Simulation summary

Compound; Space group; Functional; Remark; Energy of mixing from Cu3AsS4 and Cu3BiS4 in the P-43m structure [meV/atom]
Cu6BiAsS8; F-43m; HSE06; doubtful: it includes the strain energy of another functional's geometry; 21.93